First-principles data

r²SCAN+rVV10 gives Ge2TeSe [P6_3mc] a magnetization M of 0.00 μB per atom.
r2SCAN predicts that Hf2Zr3Ir3S [P63/mcm] has a V/N of 18.3 Å³ per atom.
r²SCAN+rVV10 gives Cu3K3As2 [R-3m] a magnetization M of 0.00 μB per atom.
the learned potential PET-MAD, at its own relaxed structure and not DFT's gives Ga3Ca4Te [Cmcm] a MLIP-relaxed volume of 28.15 Å³ per atom, a MLFF-predicted E_form after MLFF relaxation of -0.871 eV atom⁻¹ and a MLIP energy above competing phases (MLIP-relaxed structures) of 24 meV/atom.